r²SCAN gives CsCl-type LiAu (space group Pm-3m) a real dielectric function ε_1(633 nm) of -25 and an imaginary part of the dielectric function at 633 nm of 16.